| Formula | Space group | Case | Functional | Density of states within about 0.4 eV of the Fermi level [states/eV per atom] |
|---|---|---|---|---|
| 4Hc-TaSe2 | P63mc | - | LDA | 0.661 |
| La3YSb4 | Cmmm | Zr substituting for Y, 1 in 4 | r²SCAN | 0.173 |